Simulation summary

CCSD(T)//ωB97X-D3(BJ) predicts that the gas-phase dissociation GaMe2(OH2) → GaMe2 + H2O (remark: not checked against measurements) has a bond dissociation energy (BDE) at 0 K of 0.29 eV.
ωB97M-V/C-PCM//B3LYP-D4 predicts that the aqueous SiH(GeH3)(SiH3)-GeH3 + HF2⁻ reaction (Si–Ge cleavage, SiGe cluster model) (3 further explicit waters, etchant at 1 mol/L, associative path) (remark: this method missed its lab check; the change with temperature is unreliable; ωB97M-V's barriers for Ge and SiGe are far above those from measured etch rates) has a common logarithm of the transition-state theory (TST) rate per bond per second in 1 molar etchant at 80 °C of -3.9.
r²SCAN+rVV10 predicts that a Pca2_1 ZrO2 (011) slab in vacuum (8 cation layers) (polar axis c, with 1 × (NH2⁻ added on the positive face and H⁺ added on the negative face) per 38 Å² cell) (remark: not checked against measurements) has a d_7,8 (cation layers numbered from the P+ surface) of 1.618 Å.
r²SCAN on HSE06 geometries gives the sulfur–vacancy pair in diamond cubic Si (charge +1, spin 1/2, about Cs symmetry, nucleus: Si with 4 Si at 2.35 to 2.36 Å, 3.83 Å from the atom with the most spin, mean of 2 alike) (remark: the isotropic part lacks core polarization) an isotropic ²⁹Si hyperfine parameter A_iso of -30.3 MHz and a ²⁹Si anisotropic HFCC A_aniso (A∥ = A_iso + 2A_aniso) of -4.87 MHz.
harmonic transition-state theory on RPBE//rev-vdW-DF2 gives *MoOCl4 → *MoCl4 + *O on Mo(321) predosed with oxygen to 10.8 atoms nm⁻² (1.11 nm² cell) (remark: the layer rearranges into a higher form than its reference, and a lower one may exist; the barrier may be far too high, as the top wasn't joined to the reactant; no saddle, as the path falls straight to the products; may be too fast, as any rise to the separated fragments isn't counted) a log10 γ (reaction probability per gas-phase collision with the surface, no blocking by the layer, 300 °C) of -4.7.
r²SCAN ΔSCF gives F on O's site next to Li on Zn's site in InGaZnO4 (P2/m) (Ga and Zn ordered in rows, charge 0, on the O site with 1 Zn at 1.98 Å and 3 In at 2.15 to 2.17 Å, atom: O with 2 Ga at 1.87 Å, 1 Li at 1.97 Å and 1 Zn at 2.28 Å, 2.0 Å from the defect) (remark: such values missed their lab check) an O 1s core-level shift relative to the same site in the perfect crystal of -0.48 eV, an O 1s XPS chemical shift vs. the mean of all oxygen sites in the defect-free crystal of -0.22 eV, an initial-state O 1s binding-energy shift with respect to the corresponding site in the pristine crystal of -0.58 eV and a final-state relaxation contribution to the O 1s BE shift from the perfect-lattice value at the same site of 0.10 eV.
ωB97X-D3(BJ) gives gaseous ZrCl2(OiPr)⁺ (singlet, cation of: dichloro(isopropoxo)zirconium) an E_ZPE of 2.764 eV.
LAK + Boltzmann transport with a constant relaxation time gives cubic HfSn (#198) (r2SCAN structure) (remark: the same calculation in r2SCAN missed its lab check on Hall coefficients for a constant mean free path; the lattice has imaginary phonons at 295 K in one or more functionals) an ordinary Hall effect (OHE) coefficient at 295 K (weak field, negative for electrons) of 0.721 ×10⁻¹⁰ m³/C.
HSE06-D3(BJ)//r²SCAN+rVV10 gives the ligand transfer F* + TiCl4 → Cl* + TiFCl3, which hands Cl to a top Al atom (originally bonded to 5 F) on α-AlF3(01-12) at the pentacoordinated surface site (1.92 nm² cell) (remark: r2SCAN+rVV10 missed its lab check on barriers; a higher saddle may lie on the way; a lower path may exist; the saddle may be that of another motion) an Ea from the adsorbed state of 1.09 eV, a ΔETS (relative to the separated reactants) of -0.40 eV and a backward barrier from the adsorbed product state of -0.02 eV.
r²SCAN-D4//ωB97X-D3(BJ) gives the gas-phase dissociative ionization e⁻ + PHCl → PH + Cl⁺ + 2 e⁻ (remark: not checked against measurements) a reaction threshold energy from thermochemistry at 0 K of 16.41 eV.
DFT-PBEsol gives aluminum at an interstitial site in alpha-quartz SiO2 (in the lowest form on its migration path) (remark: a rival form or path lies close; not checked against measurements) a min eig(Pij), elastic dipole tensor, q = +3, EF − E_VBM = 0 (positive for expansion) of -3.2 eV, an elastic dipole P_mid (intermediate eigenvalue, positive for outward expansion of the crystal), charge +3, EF = VBM of -1.1 eV and a maximum principal elastic dipole, charge +3, EF − E_VBM = 0 (positive for expansion) of -0.5 eV.
rev-vdW-DF2 gives an ordered monolayer of the alcohol C18H38O (R-OH → RO* + H*, R = octadecyl, H* on a surface anion) on HfO2(-111) (monoclinic, clean surface) (4.58 molecules per nm², 2 per cell) (remark: this kind of calculation missed its lab check; such tilts were far too large; protons moved, so the layer isn't quite the equation's product) a mean θ_tilt (tail axis to surface normal) of 41 deg.